gas-phase EI fragmentation AlF$_{3}$(CO) + e⁻ → [AlF$_{2}$(CO)]⁺ + F + 2e⁻ by ωB97M-V//ωB97X-D3(BJ) (remark: not checked against measurements) -> thermochemical threshold at 0 K 14.22 eV
SiO$_{2}$ on biaxially strained Si$_{0.75}$Ge$_{0.25}$(110) (in-plane lattice constant of Si), Si dangling bond (backed by three Si, a centre of the Pb family) with added H near the interface, within Si$_{0.75}$Ge$_{0.25}$, 1.0 Å from interface no. 1 by HISS (remark: one site in one model; a lower structure may be missing; the same calculation in HSE06 missed its lab check) -> energy of reaction for passivation, with the atomic chemical potential fixed by H$_{2}$ molecules and E$_{F}$ at the centre of the Si$_{0.75}$Ge$_{0.25}$ band gap (negative if energy is released) -1.23 eV
hydrogen-occupied oxygen vacancy (one H) in a-In-Ga-Zn-O, metal atomic ratio In:Ga:Zn = 1:2:1, mean over 4 sites with 1 In + 1 Ga + 1 Zn around the site by HSE06 hybrid DFT (remark: a learned potential made the glass; not checked against measurements; in r2SCAN it would probably ionise first at some sites) -> minimum one-step migration barrier of H from a metal cation to a lattice oxygen, giving OH, in the +1 charge state 1.41 eV
CH/Mo$_{3}$Si(110) (Si-terminated) by r2SCAN+rVV10//rev-vdW-DF2 (remark: the same calculation in rev-vdW-DF2 missed its lab check) -> energy of formation from CH$_{4}$(g) and H$_{2}$(g) 1.47 eV
α-cristobalite SiO$_{2}$(101) surface with 4.9 single silanol groups per nm², C atom (in C4H11OSi; bonded to 3 H and Si; one of 2 alike) of the adsorbed product of the step O-H* + SiMe3(OEt) → O-SiMe2(OEt)* + CH4, 0.61 nm⁻² coverage by r2SCAN+rVV10 (remark: the product may have lower forms) -> C–H bond length 1.09 Å, C–Si bond length 1.84 Å, vertical offset Δz from the highest non-H atom of the pre-adsorption surface 2.3 Å
(110) Rh2 Si1 surface in Pnma, outer planes as cut: Rh/Rh/Rh/Si at depths of 0.0/0.2/0.6/0.8 Å, axes: 5.5 × 3.9 × 7.4 Å by rev-vdW-DF2 (remark: not checked against measurements) -> electron work function 4.87 eV
As1 Ga1, Sb$_\text{Ga}$, neutral point defects, number density 1·10²⁰ cm⁻³ by r2SCAN + T-matrix and Boltzmann transport (remark: this method missed its lab check; rough, as its electronic state depends on the k-points) -> mean defect scattering rate of 0.5 THz phonons 1.5 ns⁻¹, mean defect scattering rate of 1 THz phonons 100 ns⁻¹, mean defect scattering rate of 1.5 THz phonons 120 ns⁻¹, mean defect scattering rate of 2 THz phonons 100 ns⁻¹, mean defect scattering rate of 3 THz phonons 57 ns⁻¹, mean defect scattering rate of 4 THz phonons 13 ns⁻¹
gas-phase dissociative electron attachment e⁻ + Mo(NtBu)2(NH2) → Mo(NtBu)2⁻ + NH2 by ωB97M-V//ωB97X-D3(BJ) (remark: not checked against measurements) -> thermochemical threshold at 0 K 2.68 eV
P segregated to the Σ11 (113)[1$\bar{1}$0] symmetric tilt GB in face-centred cubic Ir, Ir-site substitution, solute areal density 1.17 nm⁻² by r2SCAN + Landauer transport (remark: this method missed its lab check on pure metals' clean boundaries; may not be converged) -> increase in resistance-area product over the clean boundary 0.076 fΩ m², AR 0.360 fΩ m², R̄ 42.3 %, Landauer conductance per unit area 1.175 ×10¹⁵ S/m²
cleavage of chlorine from surface-bound SiCl$_{2}$I$_{2}$, with SiClI$_{2}$ and Cl both staying adsorbed, on tetragonal MoSi$_{2}$(112) terminated by silicon by harmonic transition-state theory on rev-vdW-DF2 (remark: this method missed its lab check on barriers; the path may rise further; the barrier may be far too high, as the path may not begin at the reactant's lowest pose; only an estimate, as no saddle converged) -> common logarithm of the rate constant of the back reaction in s⁻¹ per site, at 300 °C and unit coverages -1.4, log10 of the reaction probability per gas-surface collision at 300 °C -0.1
the gas-phase dissociation Ti(NEt2)2 → Ti(NEt2) + NEt2 by PBE0-D3(BJ)//ωB97X-D3(BJ) (remark: not checked against measurements; a ground state's spin is unsure) -> 0 K bond dissociation energy 3.42 eV
gas-phase reaction Ge(OiPr)4 + HF → GeF(OiPr)3 + iPrOH by PBE0-D3(BJ) -> absolute value of the TS imaginary frequency 361 1/cm, F-H distance of the breaking bond at the TS 1.265 Å, Ge-O distance of the breaking bond at the TS 1.892 Å, transition-state O-H bond length (bond being formed) 1.095 Å, transition-state Ge-F bond length (bond being formed) 2.186 Å
wurtzite GaN in P63mc, B on Ga's site next to interstitial N, charge -1, atom: Ga with 5 N at 1.99 to 2.20 Å, 2.0 Å from the defect by r2SCAN meta-GGA -> ground-state partial charge on gallium from Bader analysis 1.65 e, shift in the QTAIM atomic charge of Ga from its value in the defect-free crystal 0.04 e
wurtzite AlN with La on 8.33% of the cation sites, (0001) film at +3% biaxial strain, one quasi-random Al44La4N48 cell, lowest unconstrained path found for polarization reversal in 48 formula units by DFT (PBEsol) (remark: not checked against measurements) -> ΔE$_{sw}$ (switching barrier) 55.5 meV per formula unit
baddeleyite-type (P21/c) Hf$_{0.5}$Zr$_{0.5}$O$_{2}$ with Sc substituting 6.25% of the cations, dopant-compensating vacancies on 1.56% of the O sites and additional uncompensated vacancies on 1.56% of the O sites, zero stress, one Hf$_{15}$Zr$_{15}$Sc$_{2}$O$_{62}$ special quasirandom structure (SQS) by HSE06 hybrid DFT (remark: not checked against measurements) -> shortest pseudocubic lattice parameter 5.142 Å, intermediate-length cell edge in the pseudocubic setting 5.174 Å, largest pseudocubic lattice parameter 5.308 Å
the aqueous oxidation of the Si-H bond of Si(OSiH3)3-H (a cluster model of silicon's native oxide) by H2O2 with NH3, 3 further explicit waters, etchant at 1 mol/L, its parts already together, multistep oxidation by LC-ωPBE-D3(BJ)/SMD//B3LYP-D4 (remark: this method missed its lab check) -> ΔG of the reactant complex vs. separated reactants (25 °C) 38.5 kJ mol⁻¹, ΔG of TS1 for Si-O bond formation at 25 °C with respect to the separate reactants 64.4 kJ mol⁻¹, Gibbs free energy of the intermediate (adduct) relative to the separated reactants at 25 °C 35.9 kJ mol⁻¹, ΔG(TS2) vs. separated reactants (H–O forming, Si–H and O–O breaking, 25 °C) 109.7 kJ mol⁻¹, ΔG of the product complex vs. separated reactants (25 °C) -437.5 kJ mol⁻¹
transition state of the gas-phase reaction Hf(CH3)2Cp2 + SiH3OH → Hf(OSiH3)(CH3)Cp2 + CH4, singlet path; second reactant: a molecular model of a lone silanol, in its smallest model; surface modeled: silica by ωB97X-D3(BJ) -> d(Hf–C) of the breaking bond 2.53 Å, MBO of the breaking Hf–C bond 0.70, d(H–O) of the breaking bond 1.07 Å, MBO of the breaking H–O bond 0.59, bond-forming Hf···O distance 2.31 Å, Mayer bond order of the incipient Hf···O bond 0.37
dissociation of adsorbed CH$_{2}$CHCHC into adsorbed CHCHCHC and H on the Al/Sc-terminated Al$_{3}$Sc(111) surface by harmonic transition-state theory on optB88-vdW//rev-vdW-DF2 (remark: the same calculation in rev-vdW-DF2 missed its lab check on barriers) -> log₁₀ of the forward rate constant k$_{f}$ (s⁻¹) at 200 °C 5.2, log₁₀ of the forward rate constant k$_{f}$ (s⁻¹) at 300 °C 6.6, log₁₀ of the forward rate constant k$_{f}$ (s⁻¹) at 400 °C 7.5, common logarithm of the rate constant of the back reaction in s⁻¹ per site, at 300 °C and unit coverages 2.7
a-Al$_{2}$O$_{3}$ with a surface OH coverage of 7.2 per nm², MoOCl4 adsorbed on a full inhibitor layer of (dimethylamino)trimethylsilane (bound by SiMe3(NMe2) + H* → SiC3H9* + C2H7N; 2.7 per nm²), less one molecule per cell,, lateral cell area: 1.11 nm² by HSE06-D3(BJ)//r2SCAN+rVV10 (remark: not checked against measurements; one patch of a glass that a learned potential made; the slab has a lower form) -> E$_{ads}$ of the molecule (negative = bound) -1.01 eV
Ru adatom on free-standing 1L 1H-WS$_{2}$ with one V_W point defect by rev-vdW-DF2 on r2SCAN+rVV10 geometries (remark: the same calculation in r2SCAN+rVV10 missed its lab check) -> binding energy at the global-minimum site with respect to the free atom, positive if bound 10.62 eV, energy at the penetration transition state, referenced to the free atom -5.62 eV, energy at the most stable site relative to an adatom on the pristine sheet -7.75 eV, energy at the through-sheet saddle point with respect to an adatom on the defect-free sheet -2.74 eV
H-covered Ge(111), reaction SiH4(g) + H* → SiH3* + H2(g) (exchange with a surface group; the molecule's Si atom gives one of its own H atoms to the leaving group, and takes the surface's) at a surface Ge atom, 1.25 nm² slab cell by transition-state theory on HSE06-D3(BJ)//r2SCAN+rVV10 (remark: not checked against measurements) -> lg(r/s⁻¹) per free surface site, gas → TS, 1 Torr, 300 °C -13.5, lg(r/s⁻¹) per free surface site, gas → TS, 1 Torr, 400 °C -10.7, lg(r/s⁻¹) per free surface site, gas → TS, 1 Torr, 500 °C -8.5, log10 k (s⁻¹) for barrier crossing from the adsorbed state, 300 °C -6.7, log10 k (s⁻¹) for barrier crossing from the adsorbed state, 400 °C -3.7
bare Ru(0001), reaction Hf(NEtMe)4 → C12H31HfN4* + H* (by C-H scission; Hf(NEtMe)4 = tetrakis(ethylmethylamido)hafnium) at a full inhibitor layer of ethanol (bound by EtOH → C2H5O* + ½ H2; 5.7 per nm²), 1.57 nm² cell, gas at 10 Pa by transition-state theory on rev-vdW-DF2//r2SCAN+rVV10 (remark: not checked against measurements; a product has no bond to the surface, and might desorb; an unconfirmed saddle; the inhibitors move aside, over an unknown barrier; with estimated vibrations) -> lg(k$_{rev}$/s⁻¹), T = 250 °C 9.1
Si(100)-(2×1):H with one H per dimer atom, reaction AcOH → OAc* + H* (by O-H scission, opening one of the surface's Si-Si bonds; AcOH = acetic acid), lateral cell area: 1.18 nm² by ωB97M-V//r2SCAN+rVV10 (remark: not checked against measurements) -> energy change of reaction from isolated reactants to adsorbed products -0.91 eV
gaseous CoF2(OH), name: difluoro(hydroxo)cobalt by B2GP-PLYP-D3(BJ)//ωB97X-D3(BJ) (remark: not checked against measurements) -> vertical ionization potential 12.24 eV, vertical first electron affinity 3.00 eV, electron affinity E(optimized neutral) − E(optimized anion) 3.50 eV, VDE (anion) 4.09 eV
Ca1 Cu2 Ge2 in I4/mmm, at the r2SCAN equilibrium geometry by LAK -> Fermi velocity averaged over the Fermi surface 9.12 ×10⁵ m/s
wurtzite GaN with Li on 12.5% of the cation sites and Nb on 12.5% of the cation sites, stress-free, one quasi-random Ga36Li6Nb6N48 cell by r2SCAN+rVV10 (remark: the gap is narrow, which makes responses unsure) -> average Z*$_{Born}$(Ga) for directions perpendicular to c 2.74 e, average Born effective charge of Ga, ∥ c 2.88 e, average Z*$_{Born}$(Nb) for directions perpendicular to c 4.20 e, average Born effective charge of Nb, ∥ c 5.12 e, average Z*$_{Born}$(Li) for directions perpendicular to c 0.94 e, average Born effective charge of Li, ∥ c 1.01 e
cubic diamond (C), F$_\text{i}$, uncharged, spin magnetic moment 1 μ$_{B}$ by PBEsol (partly with r2SCAN force constants) + T-matrix and Boltzmann transport (remark: the same calculation in r2SCAN missed its lab check; leaves out scattering by the defect's spin or reorientation; from a small supercell, whose images affect the defect strongly; rough, as an atom is too loosely held to be harmonic) -> defect density threshold for 10% suppression of κ$_{ph}$ at T = 300 K 3.7e+18 cm^-3, defect density threshold for 50% suppression of κ$_{ph}$ at T = 300 K 4.7e+19 cm^-3
pristine TiN(100), H2O adsorbed on a full inhibitor layer of acetic acid (bound by AcOH → C2H3O2* + ½ H2; 5.6 per nm²), lateral cell area: 1.78 nm² by RPBE//r2SCAN+rVV10 (remark: r2SCAN+rVV10 missed its lab check on layers' densities and losses) -> E$_{ads}$ of the molecule (negative = bound) -0.11 eV
gaseous VF4 by PBE0-D3(BJ) -> dipole moment of the molecule, μ 0.00 D, E$_{HOMO}$ -8.68 eV, theoretical H-L gap 4.17 eV, ZPVE 23.6 kJ mol⁻¹, S°(298 K) 330 J/(mol K), harmonic wavenumber of the strongest infrared band 822 1/cm
hydroxylated m-HfO$_{2}$($\bar{1}$11) surface (OH coverage: 2.3 nm⁻² terminal, 2.3 nm⁻² bridging), band of the Hf-O stretch of OH bonded to Hf (one mode per cell) at the reacting site after the step O-H* + HfI4 → O-HfI3* + HI, lateral cell size 1.3 nm² by rev-vdW-DF2 (remark: such values missed their lab check in r2SCAN+rVV10; the product may have lower forms) -> harmonic vibrational wavenumber ν̃ 577 1/cm
Mn-doped antipolar orthorhombic Pbca Hf$_{0.5}$Zr$_{0.5}$O$_{2}$ with 3.12% Mn on the cation sites and 1.56% charge-compensating O vacancies on the O sites, zero stress, one Zr$_{16}$Hf$_{15}$MnO$_{63}$ special quasirandom structure (SQS) by HSE06 on r2SCAN+rVV10 geometries (remark: not checked against measurements) -> highest occupied level relative to that of the polar Pca2_1 phase, aligned at the anions -0.20 eV, conduction band minimum relative to that of the polar Pca21 phase (aligned at the anions) 0.08 eV
aqueous Al(OH)$_{2}$(H$_{2}$O)-OAl(OH)$_{2}$(H$_{2}$O) + H$_{3}$PO$_{4}$ reaction (Al–O cleavage, Al$_{2}$O$_{3}$ cluster model), pathway other than the lowest located, new ligand first coordinates at the metal center, 3 additional waters treated explicitly, 1 molar etchant by r2SCAN-D4/SMD//B3LYP-D4 (remark: this method missed its lab check; the metal has fewer neighbors than in many solids, so may react far more easily than its film; the metal may hold too few waters; ωB97M-V's barriers on metals are below measured ones; forms with a further bridge, which can be much lower, were left out) -> largest free energy barrier at 25 °C measured from the reactants or any preceding minimum 47.8 kJ mol⁻¹